crystal  symmetry  functional  result
IrRh$_{5}$Mg$_{6}$  Immm, No. 71  DFT-r2SCAN  width of the photon-energy range with hyperbolic dispersion 0.00 eV; mean interband ε″ (800–2500 nm) 15
Sc2MoInC  P4/mmm  DFT-r2SCAN  real permittivity ε′ at 633 nm -1.8; Im(ε) at 633 nm 19
Sr$_{7}$H$_{12}$Cl$_{2}$  P-6, No. 174  r²SCAN shifted to the HSE06 gap  refractive index in the long-wavelength limit 1.86; high-frequency dielectric constant 3.47; n(589 nm) 1.91; zero-frequency electronic birefringence Δn(0) 0.019; Δn(589 nm) 0.025; Abbe number 25
Sc3FePd2  P4/mmm  DFT-r2SCAN  number of electrons in occupied 3d states per Sc atom 1.8; occupied Sc 3d band center relative to the Fermi level -2.02 eV; number of electrons in occupied 3d states per Fe atom 6.9; occupied Fe 3d band center relative to the Fermi level -1.83 eV; number of electrons in occupied 4d states per Pd atom 9.3; occupied Pd 4d band center relative to the Fermi level -3.70 eV